DFT results

non-crystalline Ta2O5, reaction Ta-O + CH3OH → Ta-OCH3 + H-O of one molecule with one Ta-O bond, single typical site: bond length 1.84 Å, Ta under attack with 6 O neighbors, departing O with 2 Ta neighbors and a bond angle of 145° by r²SCAN+rVV10 (remark: a learned potential made the glass; other bonds change too; rough, as the saddle's unstable mode wasn't resolved; the attacked bond doesn't fully break; includes a lasting rearrangement of the glass; a higher saddle may lie on the way; the search may have missed a lower form) → ZPE correction to the barrier measured from the separated reactants (free gas and empty glass) 0.09 eV